Calculated properties

Crystal; Space group; Theory; Cell volume per atom [Å^3/atom]
VCrS4; P-6m2; PBE+D3(BJ); 16